Simulation summary

anatase TiO2 (I41/amd) with Ta at 1.56% of the Ti positions and a dopant density of 4.6 × 10²⁰ /cm³, periodically repeated neutral dopants, lattice constants fixed at the undoped r2SCAN values, no SOC
functional: r²SCAN
remark: the same calculation in HSE06 missed its lab check
free-carrier optical mass for light polarised along c (rigid-band host, equal electron concentration): 5.09 mₑ
m_opt,⊥c (undoped host, RBA, matched electron concentration): 0.541 mₑ